formula & space group & system & method & remark & total magnetic moment per cell [μ_B] \\
\hline
hexagonal Sr$_{2}$NiZn$_{2}$P$_{3}$ & P6$_{3}$/mmc & gold atom occupying a zinc lattice site (Au$_{\mathrm{Zn}}$), site fraction 1/12 & r2SCAN & doubtful: two programs disagree under PBEsol & 2.089 \\